First-principles data

| Formula | Space group | System | experiment | Functional | Calculated widest band gap in the vicinity of the Fermi level [eV] | Calculated E_LUMO − E_HOMO [eV] |
|---|---|---|---|---|---|---|
| strontium titanate (SrTiO3) | P4mm | Sc_{Ti} center, 25% Sc-doped | undoped SrTiO3 (perovskite): band gap = 3.2 eV (approximate value) | PBE0 | 3.814 | 0.000 |